DFT results

LDA run on Ag1 Br4 Cl4 Cu3 (C2/m, no. 12) finished: magnetization M = 0.00 μ_B/atom
PBEsol+SOC run on ordered VSe1.25S0.75 (Cm, no. 8) finished: magnetization M = 0.26 μ_B/atom